First-principles data

PBE+D3(BJ) gives ordered MoSeTe0.25S0.75 [Cm] (uniaxial [100] strain of +2%) a lattice parameter along the a axis of 26.62 angstrom, a b of 3.253 angstrom, a lattice parameter c of 5.618 angstrom, a mass per unit volume of 6.468 g/cm^3, an average distance from each atom to its closest neighbor of 2.489 angstrom and a shortest bond length from Se to its first coordination sphere of 2.519 angstrom.

DFT (PBEsol) predicts that ordered Ba0.5Sr0.5RuO3 [Amm2] (uniaxial [001] strain of -0.5%) has a lattice parameter along the a axis of 7.475 angstrom, a b of 3.249 angstrom, a lattice parameter c of 10.27 angstrom, a mass per unit volume of 6.963 g/cm^3, an average distance from each atom to its closest neighbor of 2.108 angstrom and a shortest bond length from Ru to its first coordination sphere of 1.932 angstrom.

SevenNet-0 (machine-learned potential) gives As4 Ge3 [P63] an incompressibility of 42 GPa.

DFT (PBEsol) gives an atomically thin sheet of Co1 I2 (lattice fixed to that of FeI2) (remark: doubtful) a D(E) averaged from about 0.2 eV below to about 0.2 eV above EF of 0.984 states/eV per atom.